| crystal | symmetry | case | theory | remark | result |
|---|---|---|---|---|---|
| rocksaline MgMoN2 | - | Mo-site vacancy (V(Mo)), in the growth that favours it most | r2SCAN with HSE06 band edges | further charges may be stable | formation energy (E_F = E_g/2) 4.88 eV |
| MgGa2SiAs4 | No. 121 | Al replacing Mg (Al(Mg)), in the growth that favours it most | r2SCAN with HSE06 band edges | - | formation energy (charge +1, Fermi level at VBM) -0.61 eV; formation energy (charge 0, Fermi level at VBM) 0.93 eV |